Formula; Space group; Theory; Volume per atom [Å³/atom]
KMgP; P4/nmm; DFT (r2SCAN); 25
LaGaTe2; R-3m; HSEsol; 33
Sc3P; Pnma; r2SCAN+rVV10; 20
PtGeS; Pca21; r2SCAN+rVV10; 17
Zn2TeS; I-42d; DFT (r2SCAN); 24
Cs2NaGaF6; R-3m; DFT (r2SCAN); 17
Ca2FeIrO6 double perovskite; -; DFT (r2SCAN); 11
HfPtAu; P4/nmm; DFT (r2SCAN); 18